We ran DFT (PBEsol) on Br4 Cl2 La1 Sc1 (Pm) and found that its mean distance from La to its 9 nearest neighbours is 3.050 Å and its mean distance from Sc to its 9 nearest neighbours is 2.968 Å.